HSE06 run on wurtzite zinc(II) oxide (P63mc), substitutional Mo on the Zn site (MoZn), charge +2, spin 1, about C3v symmetry, nucleus: Mo with 5 O at 1.91 to 2.19 Å, part of the defect and with the most spin (remark: transition-metal guests' couplings missed their lab check; the orbital term is left out, and may be large) finished: ⁹⁵Mo Fermi-contact hyperfine constant = 90.6 MHz, molybdenum-95 axial hyperfine coupling b (A∥ = a + 2b) = -15.7 MHz
DD-PBE0 on HSE06 geometries run on bixbyite indium sesquioxide (Ia-3), Al–Mo complex (AlIn–MoIn), charge +2, spin 1/2, on the In site with 6 O at a mean 2.18 Å and the In site with 6 O at a mean 2.19 Å, about C1 symmetry, nucleus: Mo with 6 O at 1.81 to 2.24 Å, part of the defect and with the most spin (remark: transition-metal guests' couplings missed their lab check; the orbital term is left out, and may be large) finished: ⁹⁵Mo Fermi-contact hyperfine constant = 96.9 MHz, molybdenum-95 axial hyperfine coupling b (A∥ = a + 2b) = 35.0 MHz